compound, symmetry, method, elastic stiffness C46 [GPa]
monoclinic Zn2SeO7Te, P21, r²SCAN, -2.6